Simulation summary

formula & space group & method & heat of formation [eV per atom] \\
\hline
Au2CrO6 & C2/c & PBE & -0.7 \\
Chevrel phase CaMo6S8 & - & r²SCAN & -1.0 \\